| Formula | Space group | Method | Result |
|---|---|---|---|
| tetragonal Ti2FeCoRh2Al2 | P-4m2, #115 | DFT (r2SCAN) | density of states at the Fermi level 0.17 per eV per atom |
| orthorhombic Ba2CdPuS5 | Cmc21, #36 | r²SCAN+rVV10 | Pu spin moment magnitude (with SOC) 3.81 μB; total ms (with SOC) 3.86 μB per formula unit |
| orthorhombic K2NiAs2 | Cmcm, #63 | r²SCAN+rVV10 shifted to the HSE06 gap | n(0) 2.74; ion-clamped dielectric constant 7.53; refractive index at 589 nm 4.00; static electronic birefringence 0.255; birefringence (λ = 589 nm) 1.338; absorption threshold for vertical transitions at α = 1 μm⁻¹ 1.94 eV |
| monoclinic Hf4V2Ga3C3 | C2/c, #15 | DFT (r2SCAN) | distance between the nearest vanadium and carbon atoms 2.06 Å; distance between the nearest hafnium and carbon atoms 2.24 Å; distance between nearest gallium atoms 2.66 Å |
| tetragonal CaAg6Ga2 | P4/mmm, #123 | DFT (r2SCAN) | ωp 5.93 eV; rms band velocity at the Fermi level 8.80 ×10⁵ m/s; resistivity–mean free path product (ρλ) 12.7 ×10⁻¹⁶ Ω m²; lowest Drude plasma frequency 5.11 eV; highest plasma frequency ωp in any direction 6.30 eV; product of bulk resistivity and mean free path (ρ0λ) along the optimal axis 11.2 ×10⁻¹⁶ Ω m² |
| monoclinic CaCr(PO4)2 | C2/m, #12 | r²SCAN+U | me*[100] 0.57 m_0; electron mass parallel to the b-axis 5.1 m_0; effective electron mass along c* 7.3 m_0 |
| orthorhombic Ba2Bi3 | Immm, #71 | r²SCAN+rVV10 | Vzz(Ba) 3.01 ×10²¹ V/m²; Ba quadrupolar asymmetry parameter ηQ 0.23; Ba NQCC (absolute value) 17.2 MHz; highest pure quadrupole resonance frequency of barium 8.68 MHz |
| monoclinic CdHf(PO4)2 | C2/m, #12 | DFT (r2SCAN) | number of electrons in occupied 2p states per O atom 5.0; mean energy of the filled oxygen 2p states measured from the valence band edge -3.00 eV |
| CrAs3 | Im-3 | DFT (r2SCAN) | μ_0M_s 0.43 T; spin polarization at EF -86 % |
| tetragonal In3GaSb4 | I-42m, #121 | r²SCAN+rVV10 | formation energy relative to the convex hull 5 meV/atom; E_coh 2.97 eV atom⁻¹; crystallographic density Dx 5.67 g/cm³; formation energy with SOC -0.199 eV atom⁻¹ |
| Li4IrO5 | P-1 | DFT (r2SCAN) | binding energy per atom relative to free atoms (SOC included) 4.39 eV atom⁻¹ |
| orthorhombic K2HgSnTe2Se2 | Fmm2, #42 | r²SCAN+rVV10 | Bader partial charge averaged over K sites 0.80 e; Bader partial charge averaged over Hg sites 0.29 e; Bader partial charge averaged over Sn sites 1.04 e; Bader partial charge averaged over Te sites -0.64 e; Bader partial charge averaged over Se sites -0.83 e |
| tetragonal Ti4ZnSi7 | I-4m2, #119 | DFT (r2SCAN) | Im ε_inter at ħω = 0.5 eV 55; Im ε_inter at ħω = 0.75 eV 28; Im ε_inter at ħω = 1 eV 25; Im ε_inter at ħω = 1.25 eV 31; Im ε_inter at ħω = 1.5 eV 24; Im ε_inter at ħω = 2 eV 24 |
| hexagonal LaMg4Cu | P-62m, #189 | DFT (r2SCAN) | worst-axis ρ0λ 39.5 ×10⁻¹⁶ Ω m² |
| BaGd2O4 | Pnma | DFT (r2SCAN) | average QTAIM atomic volume of Ba 22.7 Å^3; average QTAIM atomic volume of Gd 14.8 Å^3; average QTAIM atomic volume of O 15.2 Å^3 |
| orthorhombic Ta4Ir5In | Pmmm, #47 | DFT (r2SCAN) | worst-axis ρ0λ 35.6 ×10⁻¹⁶ Ω m² |
| orthorhombic Ta13Mo3 | Amm2, #38 | DFT (r2SCAN) | average QTAIM atomic volume of Ta 17.4 Å^3; average QTAIM atomic volume of Mo 18.0 Å^3 |
| tetragonal Sc6AlSn | P4/mmm, #123 | DFT (r2SCAN) | K0 68 GPa |
| rhombohedral Y2Fe9Al8 | R-3m, #166 | DFT (r2SCAN) | density of states at the Fermi level 0.38 per eV per atom |
| triclinic C6H8O4 | P1, #1 | hybrid DFT (HSE06) | computed smallest valence-to-conduction band separation at the same k-point 4.92 eV; computed Eg^SOC 4.72 eV |
| C10H12Ag2N2O6S8 | P21/c | r²SCAN+rVV10 shifted to the HSE06 gap | index of refraction for b-polarized light (589 nm) 1.90; refractive index at 46° from [001] at a wavelength of 589 nm 2.11; RI at 589 nm (vibration direction 42° from a) 2.25 |
| monoclinic Rb2BaCu2H6 | C2/m, #12 | DFT (r2SCAN) | V/N 18.8 A^3/atom |
| hexagonal Y3Rh2In4 | P-6, #174 | DFT (r2SCAN) | average QTAIM atomic volume of Y 16.3 Å^3; average QTAIM atomic volume of Rh 25.0 Å^3; average QTAIM atomic volume of In 25.7 Å^3 |
| monoclinic Sc2Co2Ge | C2/c, #15 | DFT (r2SCAN) | C11 197 GPa; C12 79.8 GPa; C13 88.8 GPa; C22 155 GPa; C23 86.6 GPa; C33 186 GPa |